Calculated properties

Crystal	Symmetry	System	Functional	Result
Ni3Sn2Bi2	Cm	-2% uniaxial strain along [100]	DFT (PBE)	longest center-to-vertex distance in the Ni coordination polyhedron 3.088 Å; average transverse strain 0.552 %
Sn2NiCu3Ag2	Amm2	-1% equibiaxial strain in (001)	DFT (PBEsol)	longest center-to-vertex distance in the Ni coordination polyhedron 3.009 Å; εzz (z normal to the (001) plane) 1.354 %
rammelsbergite (nickel diarsenide)	Pnnm	+3.6% [010] uniaxial strain	DFT (PBEsol)	longest center-to-vertex distance in the Ni coordination polyhedron 2.376 Å; average transverse strain -0.839 %
Ni2Pd3PtSi3	Amm2	-	DFT (PBEsol)	longest center-to-vertex distance in the Ni coordination polyhedron 2.346 Å
NiPtSi2	Pmn2_1	-	DFT (PBE)	longest center-to-vertex distance in the Ni coordination polyhedron 2.836 Å
CoNiGeSi	Pmm2	+1.2% biaxial strain in the (010) plane	DFT (PBEsol)	longest center-to-vertex distance in the Ni coordination polyhedron 2.412 Å; εzz (z normal to the (010) plane) -1.667 %
Ni2CoFe	Pmmm	-	DFT (PBEsol)	longest center-to-vertex distance in the Ni coordination polyhedron 2.486 Å
NiPd2PtSi4	Pm	+1% equibiaxial strain in (010)	DFT (PBEsol)	longest center-to-vertex distance in the Ni coordination polyhedron 2.837 Å; εzz (z normal to the (010) plane) -1.326 %